DFT results

Calculations on the SiF3-N(SiH3)2 + 2 HF reaction in water (Si–N cleavage, silicon nitride cluster model) (3 additional explicit water molecules, 1 M preassociated etchant, associative pathway) with ωB97M-V/SMD//B3LYP-D4 (remark: this method missed its lab check; the change with temperature is unreliable; ωB97M-V's Si-N barriers are far below those from measured etch rates) yield a Gibbs energy of activation at 80 °C taken as the largest increase from the reactants or any preceding minimum of 50.5 kJ mol⁻¹ and a log10 of the Eyring rate constant per bond (s⁻¹) at 80 °C and 1 M preassociated etchant of 5.4. With ωB97M-V/SMD//B3LYP-D4, we obtain for Si-O bond breaking (Hf silicate cluster: Si(OH)3-OHf(OH)3, attacking species: H2O, solvent: water) (3 additional explicit water molecules, pure water, associative mechanism) (remark: this method missed its lab check; the change with temperature is unreliable; the metal has fewer neighbors than in many solids, so may react far more easily than its film; the metal may hold too few waters; forms with a further bridge, which can be much lower, were left out) a Gibbs energy of activation at 80 °C taken as the largest increase from the reactants or any preceding minimum of 76.5 kJ mol⁻¹, a log10 of the per-bond transition state theory rate in s⁻¹ at 80 °C in pure H2O of 1.5, a Gibbs energy of activation at 160 °C taken as the largest increase from the reactants or any preceding minimum of 79.1 kJ mol⁻¹ and a log10 of the per-bond transition state theory rate in s⁻¹ at 160 °C in pure H2O of 3.4. Calculations on the H3PO4-facilitated splitting of the Si–N linkage of Si(OH)3-NH2 (a molecular model of silicon nitride) by water in aqueous media (1 M etchant, 3 more waters treated explicitly, associative channel) with ωB97M-V/SMD//B3LYP-D4 (remark: this method missed its lab check; the change with temperature is unreliable; ωB97M-V's Si-N barriers are far below those from measured etch rates) yield a Gibbs energy of activation at 80 °C taken as the largest increase from the reactants or any preceding minimum on or off the reaction path of 50.3 kJ mol⁻¹, a decadic logarithm of the Eyring–Polanyi rate per bond in s⁻¹ at 80 °C with etchant at 1 mol dm⁻³ of 5.4, a Gibbs energy of activation at 160 °C taken as the largest increase from the reactants or any preceding minimum on or off the reaction path of 51.0 kJ mol⁻¹ and a decadic logarithm of the Eyring–Polanyi rate per bond in s⁻¹ at 160 °C with etchant at 1 mol dm⁻³ of 6.8. With ωB97M-V/SMD//B3LYP-D4, we obtain for the H3O⁺-promoted hydrolysis of the Si–N bond of the Si3N4 model cluster Si(OH)3-NHSiF3 in water (1 M etchant, 3 more waters treated explicitly, associative channel) (remark: this method missed its lab check; the change with temperature is unreliable; probably too high, as the hydronium must stay beside the bond; ωB97M-V's Si-N barriers are far below those from measured etch rates) a Gibbs energy of activation at 80 °C taken as the largest increase from the reactants or any preceding minimum of 91.6 kJ mol⁻¹, a decadic logarithm of the Eyring–Polanyi rate per bond in s⁻¹ at 80 °C with etchant at 1 mol dm⁻³ of -0.7, a Gibbs energy of activation at 160 °C taken as the largest increase from the reactants or any preceding minimum of 106.9 kJ mol⁻¹ and a decadic logarithm of the Eyring–Polanyi rate per bond in s⁻¹ at 160 °C with etchant at 1 mol dm⁻³ of 0.1.